Simulation summary

dwornikite (H2NiSO5) was studied in DFT (PBE), where its average nearest-neighbor distance around Ni (CN = 6) equals 2.080 Å.